Simulation summary

compound & symmetry & case & functional & remark & result & observed \\
\hline
intermetallic ScPd$_2$ & No. 139 & (112) face & r2SCAN & - & E$_{surf}$ 1.38 J m⁻² & - \\
δ-HfN & - & - & r2SCAN+rVV10 & - & density 13.90 g/cc; cohesive energy 7.76 eV/atom; density of states at the Fermi level 0.294 per eV per atom & density = 13840 kg/m³, cohesive energy = 7.99 eV per atom (NaCl type) \\
Al$_5$As$_2$Cu$_3$Se$_6$ & No. 217 & - & r2SCAN+rVV10 & - & net magnetic moment μ 0.00 Bohr magnetons per atom & - \\
zirconium ruthenium oxide Zr$_6$RuO & No. 2 & - & r2SCAN & - & density 7.19 g/cc; E$_{compound}$ − E$_{competing}$ phases 56 meV/atom; cohesive energy 6.30 eV/atom; density of states at the Fermi level 0.47 per eV per atom & - \\
chromium cobalt boride Cr$_2$CoB$_2$ & No. 127 & (201) face & RPBE & - & H adsorption energy (RPBE) -0.56 eV; N adsorption energy (RPBE) -0.89 eV; DFT-RPBE ΔΔE_ads(H − N) 0.33 eV & - \\
F$_6$Hg$_2$Sb & No. 2 & - & HSE06 & - & theoretical smallest valence-to-conduction band separation at the same k-point 1.06 eV & - \\
AsGdO$_4$ & No. 14 & - & HSE06 & - & theoretical smallest valence-to-conduction band separation at the same k-point 6.08 eV & - \\
F$_{16}$O$_{16}$P$_8$ReTl$_7$ & No. 12 & - & r2SCAN+rVV10 & the magnetic order is undecided & net magnetic moment μ 0.12 Bohr magnetons per atom & - \\